HSE06 predicts that Zn2FeCr3O8 (R-3m) has a computed smallest valence-to-conduction band separation at the same k-point of 3.37 eV.
r2SCAN predicts that Y$_{4}$IrIn$_{3}$ (No. 123) has an absorption cross section per unit volume of a small sphere in water from 400 to 700 nm of 17 μm²/μm³ and an absorption cross section per unit volume of a small sphere in water from 700 to 1350 nm of 6.4 μm²/μm³.
r2SCAN gives CuTa$_{4}$Te$_{4}$Se$_{4}$ (No. 216) a heat of formation of -0.63 eV per atom.
r2SCAN+rVV10 predicts that BPSe$_{4}$ (No. 16) has a heat of formation of -0.11 eV per atom.
r2SCAN predicts that TaWIr$_{6}$ (No. 123) has a NN Ir–Ir separation of 2.71 angstrom, a NN W–Ir separation of 2.73 angstrom and a NN Ta–Ir separation of 2.75 angstrom.
r2SCAN predicts that Sc2NiPdC (P4/mmm) has an ε$_{2}$ at 0.5 eV excluding the intraband (Drude) term of 43, an ε$_{2}$ at 0.75 eV excluding the intraband (Drude) term of 27, an ε$_{2}$ at 1 eV excluding the intraband (Drude) term of 31, an ε$_{2}$ at 1.25 eV excluding the intraband (Drude) term of 27, an ε$_{2}$ at 1.5 eV excluding the intraband (Drude) term of 19 and an ε$_{2}$ at 2 eV excluding the intraband (Drude) term of 15.
r2SCAN+rVV10 predicts that Ga$_{2}$CrTe$_{4}$ (No. 164) has a computed band gap in the presence of spin-orbit coupling of 0.00 eV.
r2SCAN+rVV10 gives CaSb$_{6}$S$_{8}$I$_{4}$ (No. 2) an E$_{hull}$ of 0.0 meV/atom, a cohesive energy (E$_{coh}$) of 3.19 eV per atom, a density of 4.55 g/cm^3 and an E$_{form}$ (SOC) of -0.574 eV per atom.
r2SCAN+rVV10 predicts that Cs$_{2}$LaPrS$_{4}$ (No. 10) has a NN Pr–S separation of 2.89 angstrom, a NN La–S separation of 2.91 angstrom and a NN Cs–S separation of 3.50 angstrom.
GW (G0W0@HSE06) gives ordered Cd$_{0.8}$Zn$_{0.2}$O (No. 160) a spectral weight of the quasiparticle peak at the VBM of 0.74 and a quasiparticle renormalization factor Z at the CBM of 0.81.
r2SCAN gives Pt$_{5}$Cu$_{7}$ (No. 21) an absorption cross section per unit volume of a small sphere in water from 400 to 700 nm of 17 μm²/μm³ and an absorption cross section per unit volume of a small sphere in water from 700 to 1350 nm of 3.3 μm²/μm³.
r2SCAN+rVV10 gives La$_{5}$P$_{4}$F (No. 79) a F 2p PDOS per atom integrated over occupied states of 5.6 and an occupied F 2p band center relative to the Fermi level of -7.34 eV.